With HSE06+D3(BJ), we obtain for a nanosheet of monoclinic TiV2Se6 [C2/m, #12] (2 layers) (remark: doubtful: the cells may be in different spin or electronic states, so their differences needn't come from the stated change) a density of states within about 0.2 eV of the Fermi level of 0.145 states/eV per atom, a spin polarisation near the Fermi level of 29.05 % and a largest spin moment on one atom of 1.681 μB.

Calculations on the (010) surface of ScAlGe [Cmcm] (4.9 Å film) with MVS yield a density of states within about 0.2 eV of the Fermi level of 0.264 states/eV per atom.

With DFT-r2SCAN, we obtain for the (100) tetragonal TaW4Mo4 surface [I4/mmm, #139] (9.5 Å film) (remark: doubtful) a density of states within about 0.2 eV of the Fermi level of 0.756 states/eV per atom.

With DFT-PBEsol, we obtain for the (11-20) rhombohedral Ba2MgAu surface [R3m, #160] (9.5 Å film) a density of states within about 0.2 eV of the Fermi level of 0.914 states/eV per atom.

Calculations on the (100) surface of Zr4NiGa [I422] (13.3 Å film) with DFT-PBEsol yield a density of states within about 0.2 eV of the Fermi level of 1.206 states/eV per atom.

Calculations on the (110) body-centered tetragonal elemental gallium surface (14.0 Å film) with PBEsol+D3 (remark: doubtful) yield a density of states within about 0.2 eV of the Fermi level of 0.438 states/eV per atom.

Calculations on tetragonal HfTiNbPd [P4mm, #99] with DFT-PBEsol yield a density of states within about 0.2 eV of the Fermi level of 0.836 states/eV per atom, a mean Fermi velocity of 3.887 10⁵ m/s, a shear modulus (Hill average) of 52.29 GPa, a Young's modulus (Hill average) of 141.0 GPa, an elastic constant C11 of 200.8 GPa and an elastic constant C12 of 148.7 GPa.

Calculations on orthorhombic YB [Cmcm, #63] with DFT-PBEsol yield a density of states within about 0.2 eV of the Fermi level of 0.670 states/eV per atom and a mean Fermi velocity of 4.162 10⁵ m/s.

Calculations on the (001) surface of Hf4TaN4 [I4/m] (4.5 Å film) with DFT-HSE06 yield a density of states within about 0.2 eV of the Fermi level of 0.383 states/eV per atom.

With DFT-PBEsol, we obtain for a (11-20) film of Ca2Mg2Cu (about 8 Å thick (on the ordered crystal's own axes), with Ba for the outermost Ca) (remark: doubtful) a density of states within about 0.2 eV of the Fermi level of 0.821 states/eV per atom.

Calculations on the (110) surface of HfTiAg2 [P4mm] (4.7 Å film) with r2SCAN+SOC yield a density of states within about 0.2 eV of the Fermi level of 1.184 states/eV per atom.

Calculations on the (110) surface of Zr5Se4 [I4/m] (14.6 Å film) with r2SCAN+SOC yield a density of states within about 0.2 eV of the Fermi level of 0.531 states/eV per atom.

Calculations on the (10-10) surface of Mg3Y3AgZn2 [P-62m] (6.5 Å film) with OFR2 yield a density of states within about 0.2 eV of the Fermi level of 1.134 states/eV per atom.

Calculations on a slab cut parallel to the (110) plane of Ca5Zn4Ge (about 10 Å thick (on the ordered crystal's own axes)) with DFT-HSE06 yield a density of states within about 0.2 eV of the Fermi level of 0.543 states/eV per atom.

With HSEsol, we obtain for cubic ordered RuGe0.5Si0.5 [Fm-3m, #225] a density of states within about 0.2 eV of the Fermi level of 0.123 states/eV per atom.

Calculations on the (110) tetragonal NbNi4Al5 surface [P4/mmm, #123] (8.1 Å film) with DFT-PBEsol yield a density of states within about 0.2 eV of the Fermi level of 0.582 states/eV per atom.